r2SCAN meta-GGA predicts that LiEuAlF6 in F-43m has a largest atomic moment of 6.86 μB, a magnetisation of 0.75 T and a lead of parallel spins over the best other order of 1 meV per magnetic atom.